Computed values

Within scalar-relativistic LDA, a free pair of neutral titanium and bismuth atoms (lowest electronic state found, relative to the separated-atom limit) (remark: not checked against measurements; lacks spin-orbit coupling, which matters here) is found to have a pair potential V(r) at r = 1.1 Å of 130.4 eV, a pair potential V(r) at r = 1.2 Å of 87.33 eV, a pair potential V(r) at r = 1.3 Å of 57.61 eV, a pair potential V(r) at r = 1.4 Å of 37.81 eV, a pair potential V(r) at r = 1.5 Å of 24.69 eV and a pair potential V(r) at r = 1.6 Å of 15.73 eV. Within scalar-relativistic LDA, a free pair of neutral oxygen and cesium atoms (lowest electronic state found, relative to the separated-atom limit) (remark: not checked against measurements) is found to have a pair potential V(r) at r = 0.2 Å of 7974.5 eV, a pair potential V(r) at r = 0.25 Å of 4908.6 eV, a pair potential V(r) at r = 0.3 Å of 3240.7 eV, a pair potential V(r) at r = 0.35 Å of 2257.2 eV, a pair potential V(r) at r = 0.4 Å of 1617.3 eV and a pair potential V(r) at r = 0.45 Å of 1172.0 eV. an isolated pair of neutral Sn and Lu atoms (lowest electronic state found, relative to the separate atoms) was studied in scalar-relativistic ωB97M-V (remark: not checked against measurements), where its pair potential V(r) at r = 0.4 Å equals 7907.6 eV, its pair potential V(r) at r = 0.45 Å equals 5440.4 eV, its pair potential V(r) at r = 0.5 Å equals 3841.8 eV, its pair potential V(r) at r = 0.6 Å equals 2072.5 eV, its pair potential V(r) at r = 0.7 Å equals 1184.8 eV and its pair potential V(r) at r = 0.8 Å equals 695.4 eV. a free pair of neutral calcium and arsenic atoms (lowest electronic state found, relative to the separated-atom limit) was studied in scalar-relativistic CCSD(T) (remark: not checked against measurements; less sure, as one determinant describes the pair poorly), where its pair potential V(r) at r = 2.4 Å equals -0.332 eV. Within scalar-relativistic ωB97M-V, a free pair of neutral argon and bromine atoms (lowest electronic state found, relative to the separated-atom limit) (remark: not checked against measurements) is found to have a pair potential V(r) at r = 0.5 Å of 1215.7 eV, a pair potential V(r) at r = 0.6 Å of 683.0 eV, a pair potential V(r) at r = 0.7 Å of 421.6 eV, a pair potential V(r) at r = 0.8 Å of 276.7 eV, a pair potential V(r) at r = 0.9 Å of 186.1 eV and a pair potential V(r) at r = 1 Å of 125.3 eV. Within scalar-relativistic LDA, a free pair of neutral krypton and molybdenum atoms (lowest electronic state found, relative to the separated-atom limit) (remark: not checked against measurements) is found to have a pair potential V(r) at r = 3.5 Å of -0.087 eV. Within scalar-relativistic Hartree-Fock, a free pair of neutral sulfur and lutetium atoms (lowest electronic state found, relative to the separated-atom limit) (remark: not checked against measurements) is found to have a pair potential V(r) at r = 2 Å of -2.321 eV. a free pair of neutral magnesium and tungsten atoms (lowest electronic state found, relative to the separated-atom limit) was studied in scalar-relativistic CCSD(T) (remark: not checked against measurements; lacks spin-orbit coupling, which matters here), where its pair potential V(r) at r = 1 Å equals 108.4 eV, its pair potential V(r) at r = 1.1 Å equals 72.19 eV, its pair potential V(r) at r = 1.2 Å equals 47.61 eV, its pair potential V(r) at r = 1.3 Å equals 31.57 eV, its pair potential V(r) at r = 1.4 Å equals 21.49 eV and its pair potential V(r) at r = 1.5 Å equals 15.08 eV. Within scalar-relativistic LDA, a free pair of neutral lanthanum and tantalum atoms (lowest electronic state found, relative to the separated-atom limit) (remark: not checked against measurements; lacks spin-orbit coupling, which matters here) is found to have a pair potential V(r) at r = 1.1 Å of 186.3 eV, a pair potential V(r) at r = 1.2 Å of 118.6 eV, a pair potential V(r) at r = 1.3 Å of 74.89 eV, a pair potential V(r) at r = 1.4 Å of 46.74 eV, a pair potential V(r) at r = 1.5 Å of 27.76 eV and a pair potential V(r) at r = 1.6 Å of 15.33 eV. Within scalar-relativistic LDA, an isolated pair of neutral Cl and Y atoms (lowest electronic state found, relative to the separate atoms) (remark: not checked against measurements) is found to have a pair potential V(r) at r = 1.8 Å of -1.341 eV, a pair potential V(r) at r = 2 Å of -4.637 eV and a pair potential V(r) at r = 2.2 Å of -5.821 eV. Within scalar-relativistic MP2, an isolated pair of neutral He and Sc atoms (lowest electronic state found, relative to the separate atoms) (remark: not checked against measurements) is found to have a pair potential V(r) at r = 2 Å of 0.663 eV, a pair potential V(r) at r = 2.2 Å of 0.487 eV, a pair potential V(r) at r = 2.4 Å of 0.361 eV, a pair potential V(r) at r = 2.6 Å of 0.261 eV, a pair potential V(r) at r = 2.8 Å of 0.183 eV and a pair potential V(r) at r = 3 Å of 0.124 eV. Within scalar-relativistic r2SCAN, an isolated pair of neutral Zr and Tl atoms (lowest electronic state found, relative to the separate atoms) (remark: not checked against measurements) is found to have a pair potential V(r) at r = 0.35 Å of 10881.9 eV, a pair potential V(r) at r = 0.4 Å of 7496.9 eV, a pair potential V(r) at r = 0.45 Å of 5246.0 eV, a pair potential V(r) at r = 0.5 Å of 3744.4 eV, a pair potential V(r) at r = 0.6 Å of 2056.1 eV and a pair potential V(r) at r = 0.7 Å of 1206.8 eV. an isolated pair of neutral F and Ni atoms (lowest electronic state found, relative to the separate atoms) was studied in scalar-relativistic MP2 (remark: not checked against measurements), where its pair potential V(r) at r = 0.125 Å equals 12020.1 eV, its pair potential V(r) at r = 0.15 Å equals 8659.0 eV, its pair potential V(r) at r = 0.2 Å equals 4903.0 eV, its pair potential V(r) at r = 0.25 Å equals 3055.4 eV, its pair potential V(r) at r = 0.3 Å equals 2051.3 eV and its pair potential V(r) at r = 0.35 Å equals 1419.1 eV. Within scalar-relativistic CCSD(T), an isolated pair of neutral Al and Kr atoms (lowest electronic state found, relative to the separate atoms) (remark: not checked against measurements) is found to have a pair potential V(r) at r = 0.3 Å of 3624.8 eV, a pair potential V(r) at r = 0.35 Å of 2468.7 eV, a pair potential V(r) at r = 0.4 Å of 1755.8 eV, a pair potential V(r) at r = 0.45 Å of 1296.9 eV, a pair potential V(r) at r = 0.5 Å of 981.2 eV and a pair potential V(r) at r = 0.6 Å of 563.6 eV. Within scalar-relativistic MP2, an isolated pair of neutral Ar and Cd atoms (lowest electronic state found, relative to the separate atoms) (remark: not checked against measurements) is found to have a pair potential V(r) at r = 0.8 Å of 326.0 eV, a pair potential V(r) at r = 0.9 Å of 203.0 eV, a pair potential V(r) at r = 1 Å of 132.0 eV, a pair potential V(r) at r = 1.1 Å of 88.70 eV, a pair potential V(r) at r = 1.2 Å of 60.74 eV and a pair potential V(r) at r = 1.3 Å of 41.95 eV. Within scalar-relativistic LDA, a free pair of neutral lithium and carbon atoms (lowest electronic state found, relative to the separated-atom limit) (remark: not checked against measurements) is found to have a pair potential V(r) at r = 1.2 Å of 1.716 eV, a pair potential V(r) at r = 1.3 Å of -0.192 eV, a pair potential V(r) at r = 1.4 Å of -1.465 eV and a pair potential V(r) at r = 1.5 Å of -2.283 eV. a free pair of neutral zinc and silver atoms (lowest electronic state found, relative to the separated-atom limit) was studied in scalar-relativistic LDA (remark: not checked against measurements), where its pair potential V(r) at r = 0.7 Å equals 633.6 eV, its pair potential V(r) at r = 0.8 Å equals 384.7 eV, its pair potential V(r) at r = 0.9 Å equals 241.6 eV, its pair potential V(r) at r = 1 Å equals 153.8 eV, its pair potential V(r) at r = 1.1 Å equals 98.02 eV and its pair potential V(r) at r = 1.2 Å equals 61.58 eV. a free pair of neutral rubidium and rhodium atoms (lowest electronic state found, relative to the separated-atom limit) was studied in scalar-relativistic LDA (remark: not checked against measurements), where its pair potential V(r) at r = 2.2 Å equals -2.182 eV. Within scalar-relativistic r2SCAN, a free pair of neutral silver and tungsten atoms (lowest electronic state found, relative to the separated-atom limit) (remark: not checked against measurements) is found to have a pair potential V(r) at r = 0.9 Å of 407.8 eV and a pair potential V(r) at r = 1 Å of 249.2 eV. an isolated pair of neutral N and P atoms (lowest electronic state found, relative to the separate atoms) was studied in scalar-relativistic LDA (remark: not checked against measurements), where its pair potential V(r) at r = 0.35 Å equals 747.0 eV, its pair potential V(r) at r = 0.4 Å equals 527.3 eV, its pair potential V(r) at r = 0.45 Å equals 382.4 eV, its pair potential V(r) at r = 0.5 Å equals 284.7 eV, its pair potential V(r) at r = 0.6 Å equals 169.6 eV and its pair potential V(r) at r = 0.7 Å equals 108.0 eV. Within scalar-relativistic Hartree-Fock, a free pair of neutral beryllium and ruthenium atoms (lowest electronic state found, relative to the separated-atom limit) (remark: not checked against measurements) is found to have a pair potential V(r) at r = 1.5 Å of 3.157 eV, a pair potential V(r) at r = 1.6 Å of 1.978 eV and a pair potential V(r) at r = 1.8 Å of 0.857 eV. a free pair of neutral manganese and rubidium atoms (lowest electronic state found, relative to the separated-atom limit) was studied in scalar-relativistic PBE0 (remark: not checked against measurements), where its pair potential V(r) at r = 1.2 Å equals 50.23 eV, its pair potential V(r) at r = 1.3 Å equals 33.49 eV, its pair potential V(r) at r = 1.4 Å equals 22.62 eV, its pair potential V(r) at r = 1.5 Å equals 15.56 eV, its pair potential V(r) at r = 1.6 Å equals 10.99 eV and its pair potential V(r) at r = 1.8 Å equals 5.775 eV. an isolated pair of neutral Ar and Co atoms (lowest electronic state found, relative to the separate atoms) was studied in scalar-relativistic LDA (remark: not checked against measurements), where its pair potential V(r) at r = 0.2 Å equals 9197.2 eV, its pair potential V(r) at r = 0.25 Å equals 5741.0 eV, its pair potential V(r) at r = 0.3 Å equals 3727.3 eV, its pair potential V(r) at r = 0.35 Å equals 2493.6 eV, its pair potential V(r) at r = 0.4 Å equals 1730.6 eV and its pair potential V(r) at r = 0.45 Å equals 1246.9 eV. Within scalar-relativistic MP2, a free pair of neutral molybdenum and rhenium atoms (lowest electronic state found, relative to the separated-atom limit) (remark: not checked against measurements; lacks spin-orbit coupling, which matters here; far from CCSD(T), as second order isn't enough) is found to have a pair potential V(r) at r = 1.4 Å of 19.71 eV, a pair potential V(r) at r = 1.5 Å of 6.674 eV, a pair potential V(r) at r = 1.6 Å of -1.584 eV and a pair potential V(r) at r = 1.8 Å of -7.684 eV. Within scalar-relativistic CCSD(T), a free pair of neutral nitrogen and scandium atoms (lowest electronic state found, relative to the separated-atom limit) (remark: not checked against measurements; less sure, as one determinant describes the pair poorly) is found to have a pair potential V(r) at r = 0.9 Å of 36.29 eV. a free pair of neutral fluorine and iridium atoms (lowest electronic state found, relative to the separated-atom limit) was studied in scalar-relativistic MP2 (remark: not checked against measurements; lacks spin-orbit coupling, which matters here), where its pair potential V(r) at r = 1.4 Å equals 1.747 eV, its pair potential V(r) at r = 1.5 Å equals -1.372 eV and its pair potential V(r) at r = 1.6 Å equals -2.876 eV. Within scalar-relativistic LDA, an isolated pair of neutral Mg and Nb atoms (lowest electronic state found, relative to the separate atoms) (remark: not checked against measurements) is found to have a pair potential V(r) at r = 1.1 Å of 63.77 eV, a pair potential V(r) at r = 1.2 Å of 42.44 eV, a pair potential V(r) at r = 1.3 Å of 28.22 eV, a pair potential V(r) at r = 1.4 Å of 18.94 eV, a pair potential V(r) at r = 1.5 Å of 12.82 eV and a pair potential V(r) at r = 1.6 Å of 8.880 eV. Within scalar-relativistic LDA, a free pair of neutral carbon and magnesium atoms (lowest electronic state found, relative to the separated-atom limit) (remark: not checked against measurements) is found to have a pair potential V(r) at r = 0.07 Å of 9403.7 eV, a pair potential V(r) at r = 0.1 Å of 5596.9 eV, a pair potential V(r) at r = 0.125 Å of 3927.9 eV, a pair potential V(r) at r = 0.15 Å of 2891.5 eV, a pair potential V(r) at r = 0.2 Å of 1745.6 eV and a pair potential V(r) at r = 0.25 Å of 1160.0 eV. a free pair of neutral rubidium and barium atoms (lowest electronic state found, relative to the separated-atom limit) was studied in scalar-relativistic r2SCAN (remark: not checked against measurements), where its pair potential V(r) at r = 2.4 Å equals 3.320 eV, its pair potential V(r) at r = 2.6 Å equals 1.910 eV, its pair potential V(r) at r = 2.8 Å equals 1.128 eV, its pair potential V(r) at r = 3 Å equals 0.660 eV, its pair potential V(r) at r = 3.25 Å equals 0.299 eV and its pair potential V(r) at r = 3.5 Å equals 0.087 eV. Within scalar-relativistic LDA, a free pair of neutral carbon and iridium atoms (lowest electronic state found, relative to the separated-atom limit) (remark: not checked against measurements; lacks spin-orbit coupling, which matters here) is found to have a pair potential V(r) at r = 0.8 Å of 119.8 eV, a pair potential V(r) at r = 0.9 Å of 64.44 eV, a pair potential V(r) at r = 1 Å of 32.66 eV, a pair potential V(r) at r = 1.1 Å of 14.07 eV, a pair potential V(r) at r = 1.2 Å of 3.101 eV and a pair potential V(r) at r = 1.3 Å of -3.283 eV. an isolated pair of neutral Sn and Pt atoms (lowest electronic state found, relative to the separate atoms) was studied in scalar-relativistic LDA (remark: not checked against measurements), where its pair potential V(r) at r = 0.9 Å equals 487.0 eV and its pair potential V(r) at r = 1 Å equals 307.2 eV. a free pair of neutral helium and niobium atoms (lowest electronic state found, relative to the separated-atom limit) was studied in scalar-relativistic CCSD(T) (remark: not checked against measurements), where its pair potential V(r) at r = 2.2 Å equals 0.095 eV.